[GGA-PBEsol] Pt2Rh3 in R-3m, rhombohedral: ΔEf = -0.01 eV per atom
[MGGAC] MnFeO3 in P2_1/m, monoclinic, external pressure of 4 GPa: total magnetic moment per atom = 1.40 μB per atom
[GGA-PBEsol] SnAu4Sr in F-43m, cubic: ΔEf = -0.42 eV per atom
[r2SCAN meta-GGA] In2LiS3I in Cm, monoclinic: conduction-band effective mass = 0.29 m₀